| compound | space group | system | functional | remark | result |
|---|---|---|---|---|---|
| monoclinic CdHg$_{2}$Se$_{3}$ (cadmium mercury selenide) | Cc, no. 9 | (010) surface, 6.5 Å slab | HISS | - | ionization potential 6.1 eV |
| tetragonal HfRuNiSi$_{2}$ (hafnium ruthenium nickel silicide) | I$\bar{4}$m2, no. 119 | (100) surface, 7.6 Å slab | HSE06 | doubtful: it includes the strain energy of another functional's geometry | surface energy 2.5 J/m² |
| rhombohedral intermetallic BaPb$_{3}$ | R$\bar{3}$m, no. 166 | (0001) surface, 22.6 Å slab | PBEsol | - | surface energy 0.5 J/m² |
| tetragonal SnMg$_{2}$SiP$_{4}$ | I$\bar{4}$, no. 82 | (100) surface, 5.8 Å slab | HSE06 | - | surface energy 0.8 J/m² |
| LaZnNiGe2 | I-4m2 | (100) surface, 6.2 Å film | vdW-DF2 | - | work function 4.2 eV |
| triclinic NbSe$_{2}$IBr | P$\bar{1}$, no. 2 | sheet, 2-layer stack | LDA | - | calculated smallest direct gap 0.990 eV |
| Cd7ZnSe8 | Cm | neutral Se vacancy (site 2 of 8), 32-atom cell | HSE06 | - | mean outward shift of the defect site's first shell of neighbours -0.241 Å; largest shift of a host atom 0.770 Å |
| tetragonal BaNiSi (barium nickel silicide) | P4/nmm, no. 129 | (100) surface, 10.0 Å slab | PBEsol | - | surface energy 0.8 J/m² |
| monoclinic Li$_{3}$TaO$_{4}$ (lithium tantalum oxide) | P2/c, no. 13 | nitrogen substituting for oxygen (5-fold site), 1-in-16 replacement | PBEsol | - | lattice constant a 5.111 Å; lattice constant b 6.027 Å; lattice constant c 5.116 Å; mean distance from the doped site to its 5 nearest neighbours 2.167 Å; change in volume per atom 0.473 % |
| orthorhombic CsUAuSe$_{3}$ (cesium uranium gold selenide) | Cmcm, no. 63 | - | PBEsol | - | calculated band gap 0.0 eV |
| Ag7In | Fm-3m | Sn substituting for In, 1 in 4 | HSE06 | - | density of states within about 0.4 eV of the Fermi level 0.201 states/eV per atom |
| monoclinic VAlGa$_{2}$Mg$_{2}$S$_{6}$Se$_{2}$ | Cm, no. 8 | - | MACE-MPA-0 (machine-learned potential) | - | shear modulus (Hill average) 18.53 GPa; Young's modulus (Hill average) 47.37 GPa; highest zone-centre vibration of the computed cell 446.6 cm⁻¹; energy of mixing from MgGaAlS3Se and MgGaVS3Se in the Cm structure -6.876 meV/atom; Poisson's ratio (Hill average) 0.278; longitudinal speed of sound in a polycrystal 4.406 km/s |
| cubic intermetallic Cr$_{2}$Rh | Fd$\bar{3}$m, no. 227 | cobalt substituting for rhodium, 1-in-8 replacement | rev-vdW-DF2 | - | density of states within about 0.4 eV of the Fermi level 0.917 states/eV per atom |
| tetragonal Ba$_{2}$ScO$_{4}$ (barium scandium oxide) | I4/mmm, no. 139 | (001) surface, 6.6 Å slab | r2SCAN | - | density of states within about 0.2 eV of the Fermi level 1.297 states/eV per atom |
| LaRh2CoGa4 | R-3m | (11-20) surface, 4.2 Å film | HSE06 | - | calculated band gap 0.0 eV |
| orthorhombic ZnCaSO | Pmm2, no. 25 | - | PBEsol | - | volume 17 Å³ per atom |
| tetragonal Sr$_{4}$Sb$_{2}$N | I4/mmm, no. 139 | (100) surface, 12.6 Å slab | SCAN+rVV10 | - | work function 3.5 eV |
| trigonal MgZnS$_{2}$ (magnesium zinc sulfide) | P3m1, no. 156 | (11$\bar{2}$0) surface, 7.8 Å slab | HSE06 | - | calculated smallest direct gap 4.102 eV |
| tetragonal Ni$_{2}$Re$_{3}$Mn$_{3}$Y$_{4}$Si$_{8}$ | I$\bar{4}$2m, no. 121 | - | HSE06 | - | volume 16 Å³ per atom |
| tetragonal intermetallic Mg$_{2}$LaPt$_{2}$ | P4/mmm, no. 123 | - | r2SCAN | - | lattice constant a 4.254 Å; lattice constant c 5.869 Å |
| Zr4PtCu | - | (100) film, about 10 Å thick | r2SCAN | - | work function 3.3 eV |
| orthorhombic intermetallic Nb$_{6}$Ta$_{5}$Ti | Immm, no. 71 | - | r2SCAN | - | density of states within about 0.4 eV of the Fermi level 1.411 states/eV per atom |
| monoclinic RbNaZnS$_{2}$ (rubidium sodium zinc sulfide) | C2/c, no. 15 | (001) surface, 10.6 Å slab | HSE06 | - | mean distance to the nearest neighbour 2.581 Å; distance between the film's outermost nuclei 9.123 Å; shortest distance between two atoms 2.186 Å |
| Ni2AgSn4 | C2/m | - | PBEsol | - | density of states within about 0.4 eV of the Fermi level 0.372 states/eV per atom |